First-principles data

We ran r2SCAN+D3(BJ)+SOC on a two-dimensional (2D) nanosheet of HgTeCl (P-1, triclinic) (2 layers) and found that its electron affinity is 4.31 eV.
We ran N12 on the (100) surface of GaB2P3 (Imm2) (6.7 Å film) and found that its electron affinity is 4.55 eV.